Simulation summary

[GGA-PBEsol] hydroxylated (101) face of α-cristobalite SiO2 with 4.9 OH nm⁻² present as single silanols, band of the Si-O stretch of OH bonded to Si (mixed with the motion of the slab's own bonds; one mode per cell) at the reacting site before the step O-HfCl3* + MeOH → O-HfCl2(OMe)* + HCl (earlier: HfCl4 binds at O-H and loses Cl as HCl), 1.6 nm² cell: ⟨d⟩ of the stretching bonds = 1.628 Å